First-principles data

Calculations on a Si vacancy near the interface of SiO2 on 4H-SiC(1-100) (1.9 Å into the 4H-SiC from interface 1, at a site bonded to 4 C) with HSE06 (remark: one site in one model; a metastable level; the defect moves or rebonds away from this site; a broken-symmetry spin state; this method missed its lab check) yield a defect level (0/-1) above E_V of 4H-SiC of 2.64 eV, an E_C − ε(0/-1) of 4H-SiC of 0.49 eV, a (0/-1) charge transition level above the a-SiO2 VBM of 4.79 eV and a conduction band minimum of amorphous SiO2 minus the (0/-1) charge transition level of 2.68 eV.
With r²SCAN, we obtain for interstitial C near the interface of Al2O3 on 4H-SiC(0001) (1.1 Å into the amorphous Al2O3 from interface 1, the Si face, (0001), of 4H-SiC against Al2O3, bonded to 1 Al + 2 O at charge +2, bonded to 3 Al + 1 O at charge -2) (remark: one site in one model; includes a wider rearrangement of the stack; the same calculation in HSE06 missed its lab check) a defect level (+2/+1) above E_V of 4H-SiC of 0.68 eV and a defect level (+1/0) above E_V of 4H-SiC of 1.26 eV.